PBEsol gives monoclinic (P21/c) ZrO2 with Zn on 3.12% of the cation sites and W on 3.12% of the cation sites (stress-free, one quasi-random Zr30ZnWO64 cell) a mean static permittivity (at fixed strain) of 21.5, a lowest principal static permittivity (at fixed strain) of 17.7, a middle principal static permittivity (at fixed strain) of 22.5 and a highest principal static permittivity (at fixed strain) of 24.4. RPBE gives the Σ13 [001](510) symmetric tilt boundary in CsCl-type IrAl (remark: not checked against measurements; the work of separation may be too high; may not be converged) a work of separation of 3.30 J/m². rev-vdW-DF2 predicts that SiH adsorbed on Co/Si-terminated CoSi₂(110) (cell cross-section 1.21 nm^2) (remark: at best metastable in rev-vdW-DF2) has a work function (12.4 per nm²) of 4.52 eV, a mean Bader charge per adsorbate (12.4 per nm²) of 0.07 e, a work function (13.2 per nm²) of 4.54 eV, a mean Bader charge per adsorbate (13.2 per nm²) of 0.09 e, a work function (14.0 per nm²) of 4.58 eV and a mean Bader charge per adsorbate (14.0 per nm²) of 0.08 e. PBEsol (partly with r2SCAN force constants) + T-matrix and Boltzmann transport predicts that As_Al in α-Al₂O₃ (space group R3̄c, rhombohedral) (charge state -2, off-center As, free-carrier scattering neglected, defect concentration 1×10²⁰ cm⁻³, directionally averaged) (remark: the same calculation in r2SCAN missed its lab check on dopants that give free carriers; the defect's scattering is probably a little low) has a lattice thermal conductivity at 200 K of 36.3 W/(m K), a lattice thermal conductivity at 400 K of 18.2 W/(m K) and a lattice thermal conductivity at 600 K of 12.9 W/(m K). r2SCAN+rVV10//rev-vdW-DF2 gives BHOC(CH₃)(CHC(CH₃)(O))* → BOC(CH₃)(CHC(CH₃)(O))* + H* on Rh(211) (remark: not checked against measurements; a bond is so stretched that an adsorbate may be little more than its pieces; the slab's lower magnetic state isn't used) a reaction energy (each species adsorbed separately) of -0.96 eV. HSE06 on r2SCAN geometries gives an In atom (bonded to 6 O; 2.67 Å from the defect) at interstitial H (charge +1; as a hydroxyl; nearest metals In at 2.6 Å, In at 2.7 Å, In at 2.9 Å, In at 3.0 Å and In at 3.2 Å) in amorphous oxide of In and Zn in the atomic ratio 5:1 (remark: such values missed their lab check, which had only other elements; a learned potential made the glass; the sign means little, as η is near 1) a quadrupole coupling C_Q of ¹¹⁵In of -232 MHz. transition-state theory on optB88-vdW//r2SCAN+rVV10 gives the reaction Si-H* + SnCl4 → Si-Cl* + SnHCl3 on H-terminated Si(110) (one H per top-layer Si atom) (1.25 nm² surface unit cell, gas-phase pressure of 10 Pa) (remark: r2SCAN+rVV10 missed its lab check on sticking probabilities) a log10 of the net rate per site in s⁻¹, ignoring competing reactions (150 °C) of -9.9, a log10 of the net rate per site in s⁻¹, ignoring competing reactions (250 °C) of -8.0, a log10 of the net rate per site in s⁻¹, ignoring competing reactions (350 °C) of -6.7 and a log10 of the net rate per site in s⁻¹, ignoring competing reactions (450 °C) of -5.7. transition-state theory on optB88-vdW//r2SCAN+rVV10 gives the reaction O-H* + HfCp(OMe)3 → O-Hf(OMe)3* + CpH (HfCp(OMe)3 = (cyclopentadienyl)trimethoxohafnium) on a-Ta₂O₅ slab with 4.7 surface OH per nm² (1.27 nm² surface unit cell, gas-phase pressure of 10 Pa) (remark: r2SCAN+rVV10 missed its lab check on sticking probabilities; includes a rearrangement of the surface; one patch of a glass that a learned potential made; the slab has a lower form; with estimated vibrations) a log10 of the rate constant of the reaction from the adsorbed state in s⁻¹ (250 °C) of 7.5. RPBE gives a threefold-coordinated Al with a dangling bond (bonded to three N) near Si₃N₄/Al₀.₂₅Ga₀.₇₅N interfaces on polar Al₀.₂₅Ga₀.₇₅N faces (0.7 Å into the Al0.25Ga0.75N from interface 1, the metal face, (0001), of Al0.25Ga0.75N against Si3N4, total charge 0, reaction: among the atoms of Al-H + HF, a step that breaks Al-H and N-H and forms H-H) (remark: one path at one site in one model; not checked against measurements) a reaction energy (final less initial state) of -0.18 eV. r2SCAN+rVV10 predicts that one CO molecule in Si₂₂C₂₂O₃₃H₆₆ model of organosilicate glass (SiCOH) with a methyl-to-silicon ratio of 1 (saddle point at a single cell's diffusion bottleneck, whose center is 1.36 Å from the closest atom of the guest-free glass, closest contact d(C–H) = 2.55 Å) (remark: the glass is a bond-switching model; a lower path may be missing; the top is approximate, as no saddle converged) has a harmonic wavenumber of the guest with the glass held still (highest mode) of 2180 cm-1, a harmonic wavenumber of the guest with the glass held still (2nd highest mode) of 150 cm-1, a harmonic wavenumber of the guest with the glass held still (3rd highest mode) of 140 cm-1, a harmonic wavenumber of the guest with the glass held still (4th highest mode) of 130 cm-1 and a harmonic wavenumber of the guest with the glass held still (5th highest mode) of 100 cm-1. transition-state theory on optB88-vdW//r2SCAN+rVV10 predicts that the reaction [C2H3O2]* + Mo(cht)(CO)3 → [C2H3O2]Mo(cht)(CO)2* + CO (Mo(cht)(CO)3 = tricarbonyl(cycloheptatriene)molybdenum) at a full inhibitor layer of acetic acid (bound by AcOH → C2H3O2* + ½ H2; 7.4 per nm²), less one molecule per cell, on clean (110) facet of W (1.48 nm² surface unit cell, gas-phase pressure of 10 Pa) (remark: not checked against measurements; a lower path may exist; from a constrained structure, not a true saddle; with estimated vibrations) has a log10 of the rate constant of the reaction from the adsorbed state in s⁻¹ (250 °C) of -10.4. harmonic transition-state theory on RPBE//rev-vdW-DF2 predicts that bond scission in Ta(HI)(NH)I* to give Ta(NH)I* and HI* on the N-terminated ε-TaN(101̄1) slab has a log10 of the forward rate constant in s⁻¹ (200 °C) of 10.3, a log10 of the forward rate constant in s⁻¹ (300 °C) of 10.7, a log10 of the forward rate constant in s⁻¹ (400 °C) of 10.9 and a log10 of the backward rate constant in s⁻¹ (300 °C, per site at unit coverages) of 7.4.